| crystal | symmetry | system | method | remark | calculated energy gap [eV] | measured |
|---|---|---|---|---|---|---|
| (10$\bar{1}$0)-oriented hexagonal Y$_3$NiCu$_2$Al$_3$ surface | No. 189 | 12.0 Å film | GGA-PBEsol | - | 0.00 | - |
| (001)-oriented cubic CaPtSi surface | No. 198 | 12.6 Å film | rMS-RPBEl | - | 0.00 | - |
| trigonal BiSeBr | No. 156 | nanosheet, 1 layer | sX-LDA | - | 1.95 | bulk BiSeBr (Pnma): optical gap = 1.54 eV (light polarised E perpendicular to c) |
| (010)-oriented monoclinic LiAuP$_2$ surface | No. 12 | 14.5 Å film | TM | - | 0.00 | - |
| (001)-oriented B1 InSe surface | - | 17.4 Å film | vdW-DF-cx | - | 0.00 | bulk InSe (γ, R3m): band gap = 1.29 eV |
| monoclinic Mo$_2$SeTe$_3$ | No. 6 | - | rVV10 | - | 0.00 | - |
| tetragonal Sc$_3$Pd$_2$Zn | No. 123 | - | HSE06 hybrid DFT | - | 0.00 | - |
| Sc2Sb2S3Te3 | Pm | - | HSE06+D3 | - | 0.57 | - |
| Mg2YAg | - | (110) film, about 7 Å thick, with In for the outermost Mg | HSE06 hybrid DFT | - | 0.00 | - |
| NbNi$_8$ | - | (100)-oriented film, about 11 Å thick ({110} on the underlying cubic axes), with Pd for the outermost Ni | HSEsol | - | 0.00 | - |
| Pd2Ni | C2/m | (001) surface, 11.6 Å film | HSE06 hybrid DFT | - | 0.00 | - |
| trigonal Ba$_2$SrV$_3$O$_9$ | No. 164 | - | HSE06 hybrid DFT | doubtful | 0.00 | - |
| BaZnIn | C2/m | - | DFT-LDA | - | 0.00 | - |
| (100)-oriented tetragonal NaLiTe surface | No. 129 | 13.4 Å film | sX-LDA | - | 2.30 | - |
| TaTcIrAl | F-43m | (110) surface, 13.1 Å film | HSE06 hybrid DFT | - | 0.00 | - |
| tetragonal LaScZn$_2$ | No. 123 | - | HSE06 hybrid DFT | - | 0.00 | - |
| (100)-oriented tetragonal Cs$_2$CuAuCl$_2$Br$_4$ surface | No. 139 | 11.2 Å film | HSEsol | - | 1.51 | - |
| (110)-oriented monoclinic Rh$_7$In$_3$ surface | No. 12 | 7.7 Å film | HSE06 hybrid DFT | - | 0.00 | - |
| Ti2Nb | I4/mmm | (001) surface, 13.1 Å film | HSE06 hybrid DFT | - | 0.00 | bulk Ti2Nb (phase not stated): band gap = 0 eV (a metal, no gap) |
| trigonal CdZn$_2$S$_2$Te | No. 156 | - | PBEsol+D3(BJ) | - | 0.18 | - |
| PtTa2Te3Se3 | Cm | - | rVV10 | - | 0.00 | - |
| (11$\bar{2}$0)-oriented rhombohedral Ba$_2$PtPdGa$_6$ surface | No. 166 | 6.5 Å film | GGA-PBEsol | - | 0.00 | - |
| (11$\bar{2}$0)-oriented trigonal RbGaSbH surface | No. 156 | 4.4 Å film | HSE06 hybrid DFT | - | 1.82 | - |
| (311)-oriented bcc Ta surface | - | 5.4 Å film | HSE06 hybrid DFT | - | 0.00 | bulk Ta (Im-3m): band gap = 0 eV (a metal, no gap) |
| (110)-oriented tetragonal Zr$_5$Ti$_4$Ir$_4$ surface | No. 87 | 7.5 Å film | HSE06 hybrid DFT | - | 0.00 | - |
| (110)-oriented NaCl-type LiI surface | - | 4.2 Å film | DFT-LDA | - | 3.78 | bulk LiI (rock salt, Fm-3m): band gap = 6.1 eV (mostly low-temperature values) |
| BaLaNO | Pca21 | (100) surface, 11.1 Å film | HSE06 hybrid DFT | - | 1.36 | - |
| tetragonal Ti$_2$CrRh | No. 123 | - | vdW-DF3-opt2 | - | 0.00 | - |
| ScInSe2 | R3m | (11-20) surface, 5.7 Å film | HISS+SOC | - | 1.81 | - |
| orthorhombic Ag$_2$InSbSe$_4$ | No. 39 | - | r²SCANh | - | 1.93 | - |
| MgCu2Se2 | R-3m | (11-20) surface, 15.7 Å film | r²SCAN+D3(BJ)-ATM | - | 0.92 | - |
| Mg2ZnCdS3Se | P4/mmm | - | r2SCAN meta-GGA | - | 0.00 | - |